First-principles data

compound, symmetry, case, theory, remark, E_f [eV per atom]
HfTiGe2Si2, F222, -, DFT-PBEsol, doubtful: it includes the strain energy of another functional's geometry, -0.54
Sc2GaPO7, Cm, -, DFT (LDA), -, -3.16
ordered Mg0.2Zn0.8O, I-4, -, DFT-r2SCAN, doubtful: it includes the strain energy of another functional's geometry, -1.87
Hg4TiGeSe8, C2, -, DFT (LDA), -, -0.35
Ge7Si3, Imm2, -, PW91, doubtful: it includes the strain energy of another functional's geometry, 0.02
MnNiCl2Br2, C2/m, -, rVV10, -, -0.91
Zr2ScN3, Immm, -, PET-OMat-S (machine-learned potential), -, -1.90
ZrSn3S8, C2/m, "freestanding sheet, 1 layer", revTPSS, doubtful: it includes the strain energy of another functional's geometry, -0.71
ordered Hf0.25Zr0.25Ti0.5GeSi, C222, -, DFT (LDA), doubtful: it includes the strain energy of another functional's geometry, -0.56
CaGe2, P-3m1, -, DFT-PBE, -, -0.46
AlTaO4, Cmc21, -, DFT-PBE, doubtful: it includes the strain energy of another functional's geometry, -2.72
SnBiSbTe4, C2/m, -, PET-MAD-S 1.6 (machine-learned potential), doubtful: it includes the strain energy of another functional's geometry, -0.23
ordered Hg0.75Zn0.25S, Amm2, -, DFT-PBEsol, -, -0.31
CuAlI4, C2/m, -, PBE+D3(BJ), -, -0.68
Sn2Ge2SSe3, Pm, "sheet, 1 layer", PET-MAD-S 1.6 (machine-learned potential), doubtful: it includes the strain energy of another functional's geometry, -0.28
TiPtSi2, Pmn21, -, DFT-PBEsol, -, -0.65